Q: What does optB88-vdW//rev-vdW-DF2 give for the reaction MoF* → Mo* + F* on Mo(321) (remark: this method puts whole depositions too far uphill)?
A: The ΔE_rxn (species adsorbed separately) is -0.21 eV.

Task: estimate the r2SCAN+rVV10 result for the reaction O-H* + Hf(NMe2)4 → O-Hf(NMe2)3* + HNMe2 (Hf(NMe2)4 = tetrakis(dimethylamido)hafnium) at a full inhibitor layer of dichlorodimethylsilane (bound by SiMe2Cl2 + H* → SiC2H6Cl* + HCl; 2.8 per nm²), less one molecule per cell, on amorphous SiO₂ with 4.1 OH/nm² (1.45 nm² cell) (remark: not checked against measurements; one patch of a glass that a learned potential made; the slab has a lower form).
Answer: reaction energy to the adsorbed products, relative to the separated reactants -1.89 eV and overall energy change of reaction from isolated reactants to isolated products -1.24 eV